Computed values

According to HSE, RbTa2O5F (I-4m2, #119) has a theoretical least direct gap of 5.47 eV.
At the HSE level, GaZrNbO6 (P321) shows a theoretical least direct gap of 4.78 eV.
At the HSE level, CsAgHfTeSe2 (Cmcm, #63) shows a theoretical least direct gap of 0.55 eV.
As measured, CuGaTe2 (I-42d) has a band gap of 1.23 eV (chalcopyrite). At the r2SCAN+rVV10 level, chalcopyrite copper gallium ditelluride (I-42d, #122) shows a theoretical least direct gap of 0.79 eV.
At the r²SCAN level, GaReO5 (P212121, #19) shows a theoretical least direct gap of 3.24 eV.
According to HSE, Sr3LuHfO5N (Cc, #9) has a theoretical least direct gap of 3.96 eV and a theoretical band gap with spin-orbit coupling of 3.91 eV.
At the HSE level, LiTlBa2Mg4W2O8(PO4)4 (C2/m) shows a theoretical least direct gap of 4.03 eV and a theoretical band gap with spin-orbit coupling of 4.00 eV.
As measured, AlSb (F-43m) has a smallest direct gap of 2.22 eV (single crystal, 300 K, p-type, electroreflectance). As measured, AlSb (phase not stated) has a band gap of 1.6 eV (indirect, conduction minimum near X). At the HSE level, AlSb (aluminium antimonide) (P63mc, #186) shows a theoretical least direct gap of 1.77 eV and a theoretical band gap with spin-orbit coupling of 1.48 eV.
At the r2SCANh level, Cs2Pd3Se4 (Fmmm, #69) shows a theoretical least direct gap of 2.03 eV, a theoretical band gap with spin-orbit coupling of 1.80 eV, a density of 5.64 g/cm³ and an energy above competing phases of -99 meV/atom.
According to HSE, Pb8Fe2O11 (P4/nnc, #126) has a theoretical least direct gap of 2.66 eV.
According to HSE, LiSrYMg3N4 (Pc, #7) has a theoretical least direct gap of 3.11 eV and a theoretical band gap with spin-orbit coupling of 3.10 eV.
According to HSE, orthorhombic lead(II) zirconate has a theoretical least direct gap of 3.86 eV and a theoretical band gap with spin-orbit coupling of 3.57 eV.
At the r²SCAN level, ScHfO3(OH) (P21/c, #14) shows a theoretical least direct gap of 4.37 eV.
According to HSE, ZnAu2GeO4 (I-42d) has a theoretical least direct gap of 1.30 eV, a theoretical band gap with spin-orbit coupling of 1.20 eV, a density of 8.15 g/cm³ and an energy above competing phases of 103 meV/atom.
According to HSE, ordered Ga0.5Al15.5Sb19 (R3, #146) has a theoretical least direct gap of 1.19 eV and a theoretical band gap with spin-orbit coupling of 0.97 eV.
At the r2SCAN+rVV10 level, GeN (P63/mmc, #194) shows a theoretical least direct gap of 1.10 eV and a theoretical band gap with spin-orbit coupling of 1.01 eV.
As measured, SrGa2O4 (phase not stated) has an optical gap of 4.7 eV (optical absorption). According to HSE, SrGa2O4 (strontium gallate) (P21, #4) has a theoretical least direct gap of 4.81 eV, a theoretical band gap with spin-orbit coupling of 4.81 eV, a density of 4.71 g/cm³ and an energy above competing phases of -6 meV/atom.
According to HSE, strontium hexagallate magnetoplumbite has a theoretical least direct gap of 3.99 eV.
At the HSE level, Na3Pr2YO6 (Fddd, #70) (remark: 4f levels left out) shows a theoretical least direct gap of 5.29 eV.
According to HSE, K2MgSiS4 (C2, #5) has a theoretical least direct gap of 4.36 eV.
At the HSE level, YCu2ScTeSe3 (Pm, #6) shows a theoretical least direct gap of 1.29 eV, a theoretical band gap with spin-orbit coupling of 0.99 eV, a density of 5.44 g/cm³ and an energy above competing phases of 47 meV/atom.
According to HSE, NaSi3BO8 (P-1) has a theoretical least direct gap of 7.29 eV.
According to HSE, In3TaO7 (C2221, #20) has a theoretical least direct gap of 2.79 eV.
According to HSE, Be2B2O5 (Cmc21, #36) has a theoretical least direct gap of 9.79 eV, a density of 3.10 g/cm³ and an energy above competing phases of 70 meV/atom.